{"compound": "monoclinic HfO2", "system": "Zr_Hf-O_i pair, charge -1, spin 1/2, about C1 symmetry, nucleus: Hf with 7 O at 2.05 to 2.24 Å, 3.18 Å from the atom with the most spin", "method": "DD-PBE0 on HSE06 geometries", "remark": "this charge is never the stable one", "Voronoi atomic spin population ρ [electrons]": -0.006}
{"compound": "diamond cubic Si", "system": "Zn_Si-Li_i pair, charge 0, spin 1/2, about C1 symmetry, nucleus: Si with 4 Si at 2.36 to 2.37 Å, 3.82 Å from the atom with the most spin", "method": "DD-PBE0 on HSE06 geometries", "remark": "probably depends on the cell's size", "Voronoi atomic spin population ρ [electrons]": 0.029}
{"compound": "3C-SiC", "space_group": "F-43m", "system": "Co on Si's site, 3C polytype, charge -2, spin 3/2, about Td symmetry, nucleus: Si with 4 C at 1.82 to 1.90 Å, 3.07 Å from the atom with the most spin, mean of 12 alike", "method": "DD-PBE0 on HSE06 geometries", "Voronoi atomic spin population ρ [electrons]": 0.017}
{"compound": "ordered Hf0.5Zr0.5O2", "space_group": "Pc, monoclinic", "system": "point defect Pt_Hf, polar orthorhombic phase, Hf and Zr in alternate (001) planes, charge -3, spin 1/2, about C1 symmetry, nucleus: Zr with 7 O at 2.02 to 2.33 Å and 1 Pt at 2.77 Å, 2.77 Å from the atom with the most spin", "method": "r2SCAN on HSE06 geometries", "remark": "this charge is never the stable one", "Voronoi atomic spin population ρ [electrons]": 0.008}